Simulation summary

When K2AlGaS4 [C2] (on the lattice of Rb2AlGaS4) is calculated with r2SCAN (remark: doubtful: this method may have relaxed the cell to another structure than the given one), the directionally averaged hole effective mass (harmonic mean) is 2.628 m_0. We ran PBEsol on SrCu3InS4 [Ama2] and found that its directionally averaged hole effective mass (harmonic mean) is 0.743 m_0. We ran r2SCAN on In3Ga2AlP6 [Pm] (under +2.25% shear between [010] and [100]) and found that its directionally averaged hole effective mass (harmonic mean) is 0.254 m_0, its ΔE vs. the undeformed cell is 2.044 meV per atom and its shearing stress is 1.270 GPa. We ran LDA on cubic perovskite BaZrO3 (remark: doubtful) and found that its directionally averaged hole effective mass (harmonic mean) is 1.214 m_0.